DFT results

We ran DD-PBE0 on HSE06 geometries on a Mn-for-Ga substitution in wurtzite GaN (charge +1, spin 3/2, about Cs symmetry, nucleus: Ga with 4 N at 1.93 to 2.00 Å, 3.21 Å from the atom with the most spin, mean of 2 alike) (remark: the isotropic part lacks core polarization) and found that its ⁶⁹Ga isotropic hyperfine coupling is 26.3 MHz and its Ga-69 dipolar hyperfine constant A_dip (A∥ = A_iso + 2A_dip) is 1.63 MHz.